HoSnGe(010) slab (Cmcm); r²SCAN; surface energy 1.00 J/m²
Re3B4 (P63/mmc); r²SCAN; shear modulus 268 GPa; Young's modulus 644 GPa
KScSe2 (R-3m); r²SCAN; density 3.85 g/cm³; energy above competing phases -131 meV/atom; cohesive energy 4.37 eV/atom
weberite-type La3TaO7; r²SCANh; volume 14.9 Å³ per atom
BaSnAs2 (I-42d); r²SCAN+rVV10; formation energy -0.74 eV per atom
L12 Ni3Ge(111) slab (Pm-3m), slab: large; RPBE; adsorption energy of H by RPBE -0.78 eV; adsorption energy of Cl by RPBE -1.18 eV; adsorption energy of H less that of Cl by RPBE 0.39 eV
RaAl3 (Cmcm), no spin; r²SCAN; bulk modulus 44 GPa
LaTiSbO6 (P2/c); r²SCAN; computed least direct gap 3.96 eV
TiW17S36 (P-6m2); HSE06 (remark: without spin-orbit coupling); computed band gap 0.12 eV
LaInTe2 (R-3m); r²SCAN+rVV10; shear modulus 18 GPa; Young's modulus 45 GPa
AgCSO3F3 (R-3); r²SCAN+rVV10; formation energy -1.35 eV per atom
Ga2Al2Ge4TeSe3 (P2/m); r²SCAN+rVV10; magnetic moment 0.00 μB per atom